Simulation summary

Formula & System & Method & Remark & Mean Bader charge ⟨q_Si⟩ of its bonding partners before the recoil [e] \\
\hline
hydrogen-terminated silicon (111) surface with one H on each topmost atom & recoil ejection of H from the surface, outermost H atom with 1 H-Si bond to the surface, recoil along the outward surface normal, 1.15 nm² cell, 0 K & r²SCAN & Bader's method divides the host's own bonds unreliably & 0.66 \\